Simulation summary

Y$_4$CoNi$_3$Sn$_2$ (Cm, no. 8), -0.5% isotropic strain within the (010) plane
functional: hybrid DFT (HSE06)
theoretical band gap E$_g$: 0.0 eV